DFT results

Formula; Symmetry; Case; Functional; Remark; Result
gaseous CFClI2; -; name: chlorofluorodiiodomethane; PBE0-D3(BJ)//ωB97X-D3(BJ); -; vertical ionization energy 9.27 eV
CH3NCH2 on Rh(111); -; -; rev-vdW-DF2; this method missed its lab check on binding energies; "harmonic free energy of adsorption at 10 Pa (200 °C) -0.40 eV; harmonic free energy of adsorption at 10 Pa (300 °C) -0.13 eV; harmonic free energy of adsorption at 10 Pa (400 °C) 0.15 eV"
intermediate in the aqueous cleavage of the Ga-P bond of Ga(OH)2(H2O)-PH2 (a cluster model of GaP) by acid hydrolysis with H3O⁺; -; "2 further explicit waters, etchant at 1 mol/L, hydrolysis; at this point: with the bond whole and no new group other than water on the metal"; ωB97M-V/SMD//B3LYP-D4; a structure keeps a stray imaginary mode; "Ga-P Wiberg bond order (bond to the leaving group) 0.66; intrinsic atomic orbital charge on the central Ga 1.26 e; intrinsic atomic orbital charge on the leaving P 0.30 e"
Ruddlesden–Popper (RP) compound Ba3Hf2O7; -; (001) film at +2% biaxial strain, space group Cmcm, the ideal Ruddlesden-Popper cell's axes a ≤ b; DFT (PBEsol); "not checked against measurements; functionals give different space groups"; "lattice constant a 4.239 Å; lattice constant b 4.239 Å; lattice constant c 21.360 Å; volume per formula unit 191.95 Å³; mean bond angle at the anions that join octahedra 176.6 degrees"
gaseous GeH2(vinyl); -; name: dihydrido(vinyl)germanium; B2GP-PLYP-D3(BJ)//ωB97X-D3(BJ); not checked against measurements; "vertical ionization energy 7.78 eV; adiabatic ionization energy 7.05 eV; vertical electron affinity 0.92 eV; adiabatic electron affinity 1.51 eV; anion vertical detachment energy 2.05 eV"
gas-phase dissociative ionization e⁻ + InMe → In + CH3⁺ + 2 e⁻; -; -; ωB97M-V//ωB97X-D3(BJ); not checked against measurements; thermochemical threshold energy at 0 K 11.95 eV
elementary step Ta(CH3)3Cl2* + * → Ta(CH3)2Cl2* + CH3* on Al-terminated Al3Ta(110); -; -; rev-vdW-DF2; "this method puts whole depositions too far uphill; an adsorbed state has a lower form, perhaps behind a barrier"; reaction energy (each species adsorbed separately) -1.88 eV
defect complex of an oxygen vacancy and an added nitrogen atom near the a-Al2O3/a-InGaZnO4 heterointerface; -; 1.5 Å into the amorphous InGaZnO4 from interface 1; DFT (r2SCAN); "one site in one model; a nearby site is lower; a lower state of another sort isn't counted; a lower structure may be missing; not checked against measurements"; "binding energy (positive if bound) relative to a free N atom (charge +2 before and after) 2.60 eV; binding energy (positive if bound) relative to a free N atom (Fermi level at mid-gap of amorphous InGaZnO4) 2.60 eV"
clean RuAl(110); -; "surface Ru atom (bonded to 6 Al and 4 Ru; level with the surface's top heavy atom; one of 8 alike)"; r2SCAN+rVV10; -; "shortest bond length Ru-Al 2.57 Å; longest bond length Ru-Al 2.58 Å; shortest bond length Ru-Ru 2.97 Å; longest bond length Ru-Ru 2.98 Å"
neutral Al atom interacting with a neutral Rb atom in vacuum; -; lowest electronic state found, classical scattering by the repulsive part of the potential, Al striking Rb at rest, by laboratory energy; scalar-relativistic r2SCAN; not checked against measurements; "nuclear stopping cross section (at 132 eV) 188 eV Å²; nuclear stopping cross section (at 395 eV) 305 eV Å²; nuclear stopping cross section (at 1316 eV) 487 eV Å²; nuclear stopping cross section (at 3947 eV) 671 eV Å²"
solid NiCl2; R-3m; etch reaction NiCl2(s) + HNMe2(g) → NiCl(NMe2)(g) + HCl(g); ωB97M-V//r2SCAN+rVV10; only r2SCAN+rVV10 has a lab check's verdict; overall reaction energy per atom removed 3.47 eV
amorphous SiO2 with 4.1 OH per nm²; -; In atom (bonded to 3 C, and to O of the surface) of intact adsorbed InMe3, coverage 0.69 per nm²; r2SCAN+rVV10; "one small patch, and a learned potential made the glass; the surface is metastable, as it has a lower form"; "shortest bond length In-C 2.16 Å; longest bond length In-C 2.18 Å; bond length In-O (to the surface) 2.48 Å; height above the adsorbate-free surface's top heavy atom 1.2 Å"
polar Pca2₁ orthorhombic ZrO2; -; clamped to the polar phase's (111) plane at -2% biaxial strain, in its own lowest orientation; HSE06 on r2SCAN+rVV10 geometries; not checked against measurements; calculated band gap 5.57 eV
a single Co adatom on two layers of pseudomorphic Co on Cu(111); -; -; transition-state theory on RPBE with PBEsol's prefactor; "not checked against measurements; the added element's arrangement is assumed; only a scale, as the barrier is under 3 kT"; "rate per path of hopping in the easiest direction (250 °C) 3.2e+11 s⁻¹; rate per path of hopping in the easiest direction (400 °C) 5.3e+11 s⁻¹"
gas-phase reaction TeHCl → Te + HCl; -; -; ωB97M-V//PBE0-D3(BJ); "not checked against measurements; spin-orbit coupling is treated only roughly"; "reaction enthalpy at 298 K 85.9 kJ/mol; Gibbs energy of reaction at 298 K and 1 bar 57 kJ/mol; Gibbs energy of reaction at 500 K and 1 bar 37 kJ/mol; Gibbs energy of reaction at 700 K and 1 bar 17 kJ/mol"
model native oxide of W: a-WO3, 4.1 OH nm⁻²; -; reaction O-H* + MoCp2H2 → O-MoH2(C5H5)* + CpH (MoCp2H2 = bis(cyclopentadienyl)dihydridomolybdenum), 1.46 nm² cell, gas at 10 Pa; transition-state theory on rev-vdW-DF2//r2SCAN+rVV10; "not checked against measurements; one patch of a glass that a learned potential made"; "Arrhenius activation energy of desorption of the gaseous product (250 °C) 1.05 eV; log10 of the rate constant of desorption of the gaseous product in s⁻¹ (250 °C) 8.9"